Computed values

Task: estimate the DFT-PBEsol result for Bi1 O2 Se1 Y1 (Cmcm).
Answer: calculated Eg 1.45 eV

Q: What does DFT-HSE06 give for Au2 Sn1 Sr1 (R-3m)?
A: The calculated Eg is 0.00 eV.

Q: What does DFT-HSE06 give for PdCu2 (P-3m1)?
A: The calculated Eg is 0.00 eV.

Q: What does DFT-HSE06 give for CaLaZn3In (P3m1) (on the lattice of BaLaZn3In)?
A: The calculated Eg is 0.00 eV.

Task: estimate the DFT-HSE06 result for Ba2 O6 Se1 Zn1 (Fm-3m).
Answer: calculated Eg 1.46 eV

Q: What does DFT-PBEsol give for B1 Hf5 N4 (I4/m)?
A: The calculated Eg is 0.00 eV.

Task: estimate the DFT-HSE06 result for B4 Mo2 Sc1 (Immm).
Answer: calculated Eg 0.00 eV

Task: estimate the DSH result for CsKNaP (P-3m1).
Answer: calculated Eg 1.16 eV

Q: What does HISS give for LiAgTa2O6 (R3)?
A: The calculated Eg is 4.64 eV.

Task: estimate the DFT-HSE06 result for Ge3 Si1 Ta4 Ti4 (Amm2) (+2.4% (100) biaxial strain).
Answer: calculated Eg 0.00 eV

Task: estimate the HISS+SOC result for O1 Pb1 (Fm-3m).
Answer: calculated Eg 0.16 eV
Measurements on O1 Pb1 (phase not stated) find a band gap of 2.8 eV.

Task: estimate the DFT-HSE06 result for stannite Cu2HgGeTe4 (I-42m).
Answer: calculated Eg 0.36 eV

Q: What does DFT-HSE06 give for Hf3 O8 Pb1 (Immm) (-1% (001) biaxial strain)?
A: The calculated Eg is 3.15 eV.

Q: What does vdW-DF3-opt1 give for HfZrN2 (P63/mmc)?
A: The calculated Eg is 0.00 eV.

Task: estimate the DFT-PBEsol result for Ga6 In1 P4 Sb3 (Cm) (remark: doubtful: the gap is so narrow that the bands may be crossed or inverted).
Answer: calculated Eg 0.02 eV

Q: What does DFT-HSE06 give for Ba4 O5 Pb1 (I4) (+3% (001) biaxial strain)?
A: The calculated Eg is 3.53 eV.